crystal	symmetry	expt.	method	result
LiTbMo₂O₈	C2	-	DFT-r2SCAN	crystallographic density Dx 5.47 g/cm^3
KH₂Cl₃	P2₁	-	r2SCAN+rVV10	crystallographic density Dx 1.85 g/cm^3; energy relative to competing phases 35 meV/atom; cohesive energy 2.76 eV/atom
VSbO₄	C2/c	VSbO4 (P42/mnm): density 5980 kg/m³	r2SCAN+rVV10	crystallographic density Dx 5.12 g/cm^3; cohesive energy 5.24 eV/atom
In₃SbTe₃	R3m	-	r2SCAN+rVV10	crystallographic density Dx 5.70 g/cm^3; energy relative to competing phases 13 meV/atom; cohesive energy 2.97 eV/atom
LuRu₂In	Fm-3m	-	DFT-r2SCAN	crystallographic density Dx 11.82 g/cm^3; cohesive energy 5.07 eV/atom; density of states at the Fermi level 1.22 per eV per atom
Zr₂MoPd	P4/mmm	-	DFT-r2SCAN	crystallographic density Dx 8.60 g/cm^3; energy relative to competing phases -12 meV/atom; density of states at the Fermi level 0.60 per eV per atom
Ta₆NbAl	I2₁2₁2₁	-	DFT-r2SCAN	crystallographic density Dx 14.06 g/cm^3; cohesive energy 7.35 eV/atom; density of states at the Fermi level 0.958 per eV per atom
Tl₂(BH₄)Cl	R3m	-	vdW-DF-cx	crystallographic density Dx 5.46 g/cm^3; energy relative to competing phases 46 meV/atom
YAgS₂	I4₁md	-	r2SCAN+rVV10	crystallographic density Dx 5.01 g/cm^3; energy relative to competing phases 20 meV/atom; cohesive energy 4.97 eV/atom
YCuS₂	P3m1	-	DFT-r2SCAN	crystallographic density Dx 4.44 g/cm^3; energy relative to competing phases 6 meV/atom; cohesive energy 5.08 eV/atom
Mg₂Pt	I4/mcm	-	r2SCAN+rVV10	crystallographic density Dx 7.28 g/cm^3; energy relative to competing phases -12 meV/atom; cohesive energy 3.95 eV/atom; density of states at the Fermi level 0.25 per eV per atom
ZrNi3H4	P-43m	-	DFT-r2SCAN	crystallographic density Dx 6.88 g/cm^3; energy relative to competing phases 123 meV/atom; cohesive energy 3.81 eV/atom
B2 ScRu	-	density 7.4 g/cm³ (B2)	DFT-r2SCAN	crystallographic density Dx 7.42 g/cm^3; density of states at the Fermi level 0.74 per eV per atom
TaMoS₄	Pmm2	-	DFT-r2SCAN	crystallographic density Dx 5.19 g/cm^3; energy relative to competing phases 30 meV/atom; cohesive energy 5.30 eV/atom; density of states at the Fermi level 0.36 per eV per atom
Re4RuAl2	I4/mmm	-	DFT-r2SCAN	crystallographic density Dx 15.05 g/cm^3; energy relative to competing phases 72 meV/atom; cohesive energy 6.51 eV/atom; density of states at the Fermi level 0.57 per eV per atom
tetragonal perovskite RbTaO₃	-	-	DFT-r2SCAN	crystallographic density Dx 7.86 g/cm^3; energy relative to competing phases 21 meV/atom; cohesive energy 6.28 eV/atom